Calculated properties

HSE06 predicts that Sr₂NbO₄ in I4/mmm (pressure: 10 GPa) (remark: without LO-TO splitting) has a maximum zone-center phonon frequency (no LO-TO splitting) of 703 1/cm.
HSE06 predicts that Mg2Cu3As in R-3m (remark: without LO-TO splitting) has a maximum zone-center phonon frequency (no LO-TO splitting) of 274 1/cm.
PBEsol gives Cd₂Mg₃SSe₄ in R3m (remark: without LO-TO splitting) a maximum zone-center phonon frequency (no LO-TO splitting) of 361 1/cm.
MEAM (force field) predicts that CSi₃ in P6̄m2 ((0001) in-plane biaxial strain of +1.5%) (remark: without LO-TO splitting) has a maximum zone-center phonon frequency (no LO-TO splitting) of 828 1/cm.
vdW-DF-cx gives InZnF₃ in Pm3̄m (remark: without LO-TO splitting) a maximum zone-center phonon frequency (no LO-TO splitting) of 405 1/cm.
MACE-MPA-0 (machine-learned potential) gives Sn₃Ge₅ in Cm ((001) in-plane biaxial strain of +2%) (remark: without LO-TO splitting) a maximum zone-center phonon frequency (no LO-TO splitting) of 218 1/cm.
r2SCAN predicts that AgCl3 in R-3m (remark: without LO-TO splitting) has a maximum zone-center phonon frequency (no LO-TO splitting) of 276 1/cm.
LDA gives B19 TiPd in Pmma ((100) in-plane biaxial strain of -1.2%) (remark: without LO-TO splitting) a maximum zone-center phonon frequency (no LO-TO splitting) of 257 1/cm.